First-principles data

Within HSE, Rb$_{2}$AlF$_{6}$ in No. 164 (at the lattice parameters of K$_{2}$AlF$_{6}$) is found to have a calculated band gap E$_{g}$ of 0.00 eV.

Within PET-OMat-S (machine-learned potential), SrSnWO$_{6}$ in No. 149 is found to have a bulk modulus of 87 GPa.

CdSc$_{4}$P$_{4}$S in No. 160 was studied in GGA-PBEsol (remark: without LO-TO splitting), where its highest-frequency Γ mode without LO–TO splitting equals 391 cm-1.

Within DD-PBE0, PbMnBr$_{2}$I$_{2}$ in No. 12 is found to have a net magnetization of 0.83 μ_B/atom.

Ca2ZnIn3 in Cm was studied in AM05 (remark: doubtful: it includes the strain energy of another functional's geometry), where its formation energy per atom equals -0.41 eV per atom.

Within r²SCAN, Mg$_{4}$Se$_{3}$Te in No. 8 (+1% strain along [010], no Poisson relaxation) is found to have an energy relative to the unstrained structure of 0.604 meV atom⁻¹ and a uniaxial tensile stress (negative in compression) of 0.685 GPa.

When MnRhSb (F-43m) is measured, the saturation moment per atom is 1.21 μB (C1_b half-Heusler). Within AM05, MnRhSb in No. 216 is found to have a net magnetization of 1.12 μ_B/atom.

Zn$_{3}$Ga$_{2}$Se$_{6}$ in No. 146 ([0001] axis strained uniaxially by +2%) was studied in GGA-PBEsol (remark: doubtful), where its static relative permittivity equals 10.8.

Within GGA-PBEsol, B20 PtAl (+3.6% strain along [111], no Poisson relaxation) is found to have an electronic DOS in a window of about ±0.2 eV centered on the Fermi energy of 0.218 states/eV per atom, an energy relative to the unstrained structure of 16.42 meV atom⁻¹ and a uniaxial tensile stress (negative in compression) of 9.608 GPa.

Within GGA-PBEsol, HfPb$_{2}$ in No. 63 is found to have an average volume per atom of 24.4 Å³/atom.

Within HSE, BaPdZn$_{2}$Si in No. 107 (remark: without LO-TO splitting) is found to have a highest-frequency Γ mode without LO–TO splitting of 267 cm-1.

Within SCAN, MgSc3N in Pm-3m is found to have an electronic DOS in a window of about ±0.2 eV centered on the Fermi energy of 0.938 states/eV per atom.

Within r²SCAN, In$_{2}$Al$_{2}$As$_{3}$Sb in No. 38 is found to have a CBM effective mass of 0.07 m_e.

Within r²SCAN, MnPt$_{7}$ in No. 225 (remark: not the ground state) is found to have a formation energy per atom of -0.27 eV per atom.

Within GGA-PBEsol, ZnRu$_{2}$B$_{2}$ in No. 127 (at the lattice parameters of MgRu$_{2}$B$_{2}$) is found to have an electronic DOS in a window of about ±0.2 eV centered on the Fermi energy of 0.391 states/eV per atom.

Sb$_{2}$CrO$_{2}$Te$_{3}$ in No. 139 was studied in r²SCAN, where its density equals 6.873 g cm⁻³, its mean distance to the closest neighbouring atom equals 2.495 Å, its lattice parameter a equals 3.901 Å, its c equals 22.56 Å and its mean radius of the first coordination shell around the tellurium site equals 2.732 Å.

Experiment gives unstrained Ga2O3 (β, C2/m) a band gap of 4.7 eV (approximate). Within HSE, monoclinic gallia ((010)-plane biaxial strain: -1.5%) is found to have a calculated band gap E$_{g}$ of 4.30 eV.

La$_{3}$Ni$_{2}$Au$_{2}$ in No. 12 was studied in GGA-PBEsol, where its formation energy per atom equals -0.58 eV per atom.

Cs$_{3}$OI in No. 221 was studied in GGA-PBEsol, where its average volume per atom equals 39.2 Å³/atom.

Nb$_{3}$Pd in No. 223 was studied in PET-OMat-S (machine-learned potential) (remark: without LO-TO splitting), where its highest-frequency Γ mode without LO–TO splitting equals 261 cm-1.

dihafnium sulfide in No. 194 was studied in HSE03 (remark: without LO-TO splitting), where its highest-frequency Γ mode without LO–TO splitting equals 323 cm-1.

Within r²SCAN, ScAlN$_{2}$ in No. 141 (pressurized to 8 GPa) is found to have a calculated minimum direct band gap of 1.447 eV.

C40 VSi2 in P6222 (+1% biaxial strain in the (11-20) plane) was studied in r²SCAN, where its minimum optical phonon frequency ω$_{min}$ at the Γ point (imaginary modes negative) equals 158.7 cm-1.

TiNbRu$_{3}$Al in No. 38 was studied in mTASK, where its electronic DOS in a window of about ±0.2 eV centered on the Fermi energy equals 0.149 states/eV per atom.

Within GGA-PBEsol, TiSi$_{3}$O$_{8}$ in No. 47 is found to have a formation energy per atom of -2.81 eV per atom.

Within GGA-PBEsol, Pb$_{5}$C$_{2}$Ge$_{3}$ in No. 160 (pressurized to 4 GPa) is found to have a minimum optical phonon frequency ω$_{min}$ at the Γ point (imaginary modes negative) of 18.35 cm-1.

Within GGA-PBEsol, MgZn$_{7}$Si$_{4}$ in No. 215 is found to have a bulk modulus of 78 GPa.

Within LDA (VWN), V$_{2}$Nb$_{3}$N$_{5}$ in No. 187 (at the lattice parameters of Ta$_{2}$Nb$_{3}$N$_{5}$) is found to have an electronic DOS in a window of about ±0.2 eV centered on the Fermi energy of 0.174 states/eV per atom.

Within GGA-PBEsol, GeSi6C in R3m is found to have an electronic DOS in a window of about ±0.2 eV centered on the Fermi energy of 0.056 states/eV per atom.

CaNi$_{2}$PdZn$_{2}$ in No. 164 was studied in MACE-MPA-0 (machine-learned potential) (remark: without LO-TO splitting), where its highest-frequency Γ mode without LO–TO splitting equals 205 cm-1.

Ta2CoAl3 in R-3m (-0.5% uniaxial strain along [11-20]) was studied in SevenNet-l3i5 (machine-learned potential), where its minimum optical phonon frequency ω$_{min}$ at the Γ point (imaginary modes negative) equals 70.81 cm-1.

MgZnPb$_{2}$Br$_{8}$ in No. 12 ([010] axis strained uniaxially by -4.5%) was studied in HSE06+D3(BJ), where its calculated band gap E$_{g}$ equals 3.11 eV.